Simulation summary

## Na2NiO2 (Cmc21), ion: Na, by: vacancy, directions: 1
r²SCAN (on a learned potential's structures, which DFT didn't relax again where its forces were small, with any size correction from that potential's own relaxations) results
activation energy for sodium vacancy hopping: 0.05 eV